First-principles data

| Crystal | Symmetry | System | Functional | Remark | Result |
|---|---|---|---|---|---|
| SnSi$_{3}$Ge$_{4}$ | Cm, #8 | C$_\text{Ge}$ center (site 3 of 4), 25% C doping | revPBE | - | calculated gap between filled and empty levels 0.000 eV |
| SiSn | P1, #1 | Si$_\text{i}$ (q = 0) center, 24 atoms per supercell | DFT-PBE | - | calculated gap between filled and empty levels 0.000 eV |
| W$_{2}$Se$_{3}$Te | P-3m1, #164 | Te$_\text{W}$ (q = 0) center (next to 6 Se), 36 atoms per supercell | rev-vdW-DF2 | - | calculated gap between filled and empty levels 0.000 eV; calculated widest gap near the Fermi level 0.282 eV |
| C2TlV | R3m | neutral Tl monovacancy, 28 atoms/cell | DFT-PBE | doubtful: the moment doesn't fit the electron count, so bands are partly filled on this k-mesh | calculated gap between filled and empty levels 0.000 eV |
| wurtzite magnesium telluride | - | Ga$_\text{Mg}$ center, 25% Ga doping | DFT (r2SCAN) | - | calculated gap between filled and empty levels 0.000 eV |
| K$_{2}$Pb$_{2}$Si$_{2}$O$_{7}$ | P-3, #147 | P$_\text{O}$ center (2-fold site), 1/14 substitution | rSCAN | - | calculated gap between filled and empty levels 0.000 eV |
| InGaPSb | P3m1, #156 | Sn$_\text{Ga}$ center (next to 4 P), 25% Sn doping | DFT-PBE | - | calculated gap between filled and empty levels 0.000 eV |
| Ga2AlB2P5 | Cm | Sn substituting for P (next to 4 Ga), 1 in 15 | DFT-PBE | - | calculated gap between filled and empty levels 0.000 eV |
| Cd$_{2}$SSe | R-3m, #166 | As$_\text{S}$ center, 1/7 substitution | PBE+D3(BJ) | - | calculated gap between filled and empty levels 0.000 eV |
| manganese metagermanate | R3c, #161 | V$_\text{Mn}$ (q = 0) center, 40 atoms per supercell | DFT-PBE | - | calculated gap between filled and empty levels 0.000 eV |
| Ga$_{3}$AsSb$_{2}$ | I-4m2, #119 | Si$_\text{As}$ center, 1/5 substitution | PBE+D3 | - | calculated gap between filled and empty levels 0.000 eV |
| Sr$_{2}$PdO$_{3}$ | Immm, #71 | N$_\text{O}$ center (next to 1 Pd), 1/15 substitution | DFT-PBEsol | - | calculated gap between filled and empty levels 0.103 eV |
| Sn2S3Se | Imm2 | Sb substituting for Sn (next to 4 S and 2 Se), 1 in 8 | DFT-PBEsol | - | calculated gap between filled and empty levels 0.000 eV |
| Li5NCl2 | R-3m | Si substituting for N, 1 in 4 | PBE0 | - | calculated gap between filled and empty levels 0.000 eV; largest spin moment on one atom 0.227 μB |
| ZrSnSe$_{4}$ | P-3m1, #164 | Ga$_\text{Sn}$ center, 1/4 substitution | PBE+D3(BJ) | doubtful: the moment doesn't fit the electron count, so bands are partly filled on this k-mesh | calculated gap between filled and empty levels 0.000 eV |
| Co4GeSi3 | R3 | Al substituting for Co (next to 6 Co, 1 Ge and 6 Si), 1 in 16 | DFT-PBEsol | - | calculated gap between filled and empty levels 0.000 eV |
| trigonal Se | P3221 | Sb substituting for Se, under +1.6% of biaxial strain in the (0001) plane, 5.56% Sb | DFT-PBEsol | - | calculated gap between filled and empty levels 0.000 eV |
| MnCoF$_{4}$ | Cmm2, #35 | Mn$_\text{Co}$ (q = 0) center, 24 atoms per supercell | LAK | - | calculated gap between filled and empty levels 0.000 eV |
| GaIn3As4 | R3m | Sb substituting for As (site 3 of 4), 1 in 16 | DFT-PBE | - | calculated gap between filled and empty levels 0.000 eV |
| BiSbTe$_{3}$ | - | V$_\text{Te}$ (q = 0) center (next to 2 Bi and 1 Sb) in a sheet, 20 atoms per supercell | SCAN | - | calculated gap between filled and empty levels 0.481 eV |
| chalcopyrite CuInS2 | I-42d | Pb substituting for In, 1 in 8 | DFT-PBE | - | calculated gap between filled and empty levels 0.000 eV |
| Ge$_{5}$Si$_{11}$ | Pm, #6 | - | DFT (LDA) | - | calculated gap between filled and empty levels 0.160 eV; calculated widest gap near the Fermi level 0.246 eV |
| Al$_{2}$NP | P3m1, #156 | O$_\text{i}$ (q = 0) center, -2% biaxial strain in the (0001) plane of the ordered structure, 36-atom supercell | DFT-PBEsol | - | calculated gap between filled and empty levels 0.000 eV |
| cubic perovskite KNiF3 | Pm-3m | - | PBE+U | not the ground state | calculated gap between filled and empty levels 3.721 eV |
| Mg$_{3}$Ti$_{2}$O$_{7}$ | Cmc2$_{1}$, #36 | titanium-site vanadium, 25% V doping | HSE03 | - | calculated gap between filled and empty levels 2.542 eV; net spin moment of the cell 1 μB; largest spin moment on one atom 0.967 μB |
| SnPb3Te4 | R3m | - | rev-vdW-DF2 | - | calculated gap between filled and empty levels 0.025 eV |
| Sb$_{4}$Se$_{3}$Te$_{3}$ | P-1, #2 | Pb$_\text{Sb}$ center (site 2 of 2), 1/12 substitution | optB88-vdW | - | calculated gap between filled and empty levels 0.000 eV |
| Sb$_{2}$STe$_{2}$ | P3m1, #156 | - | r2SCAN+D4 | - | calculated gap between filled and empty levels 0.000 eV |
| WMoS$_{2}$Te$_{2}$ | P-6m2, #187 | Te$_\text{W}$ (q = 0) center, 24 atoms per supercell | DFT-PBE | - | calculated gap between filled and empty levels 0.000 eV |
| SiGe | P6$_{3}$mc, #186 | V$_\text{Ge}$ (q = 0) center (site 1 of 2), 32 atoms per supercell | DFT-PBEsol | - | calculated gap between filled and empty levels 0.000 eV |
| lithium nitrate | R-3c, #167 | Co$_\text{Li}$ center, 1/8 substitution | LAK | - | calculated gap between filled and empty levels 0.560 eV |
| CeCuZnP2 | P3m1 | Hf substituting for Ce, 16.7% Hf | DFT-PBE | doubtful: the moment doesn't fit the electron count, so bands are partly filled on this k-mesh | calculated gap between filled and empty levels 0.000 eV |